4H-SiC [P63mc], As on Si's site next to Mg on Si's site, 4H polytype, charge 0, spin 1/2, on the quasi-cubic site of Si and the quasi-cubic site of Si, about C1 symmetry, nucleus: C with 3 Si at 1.85 to 1.87 Å and 1 Mg at 2.17 Å, with the most spin by r2SCAN on HSE06 geometries (remark: in a test radical the isotropic part was over 25% off the all-electron value) -> carbon-13 contact hyperfine coupling 80.5 MHz, anisotropic ¹³C HFC A_aniso (A∥ = A_iso + 2A_aniso) 50.5 MHz
carbon [Fd-3m, #227], substitutional Mo (Mo(C)), charge +1, spin 1/2, about C2v symmetry, nucleus: C with 4 C at 1.52 to 1.55 Å, 3.91 Å from the atom with the most spin, mean of 4 alike by HSE06 -> carbon-13 contact hyperfine coupling 2.16 MHz, anisotropic ¹³C HFC A_aniso (A∥ = A_iso + 2A_aniso) 0.58 MHz, local spin population from Voronoi analysis 0.003 electrons, atomic p spin population ρp (PAW sphere) 0.001 electrons